compound, system, functional, remark, result
amorphous SiO₂ with 4.1 OH/nm², "band of the symmetric C-H stretch of CH3 bonded to N (2 modes per cell) at the reacting site after the step O-H* + SiMe3(NMe2) → O-SiMe2(NMe2)* + CH4, 1.5 nm² supercell", rev-vdW-DF2, "such values missed their lab check in r2SCAN+rVV10; one small patch, and a learned potential made the glass; the product may have lower forms", harmonic wavenumber (intensity-weighted mean) 2905 cm-1
ferroelectric orthorhombic HfO₂, "V(O)-Hᵢ associate, charge +1, at a 3-fold site of O, C1 symmetry, local vibrational mode: the 2nd highest of 3", PBEsol at r2SCAN's lattice, the H fills the vacancy, harmonic wavenumber 954 cm-1
clean Si(111)-2×2 with adatoms, "band of the bend of SiH bonded to four Si (2 modes per cell) at the reacting site after the step Si2H6(g) → Si2H5* + H* (at an adatom and the nearest rest atom (bare Si and bare Si)), 1.5 nm² supercell", rev-vdW-DF2, the product may have lower forms, harmonic wavenumber (intensity-weighted mean) 543 cm-1
β-Si3N4(0001) with 6.0 NH2 and 6.0 NH per nm², "band of the Si-N stretch of NH2 bonded to Si (mixed with the motion of the slab's own bonds; one mode per cell) at the reacting site before the step N-H* + SiH3(NiPr2) → N-SiH3* + HNiPr2, 1.5 nm² cell", r2SCAN+rVV10, such values missed their lab check in r2SCAN+rVV10, harmonic wavenumber 838 cm-1; harmonic wavenumber with D in place of H 796 cm-1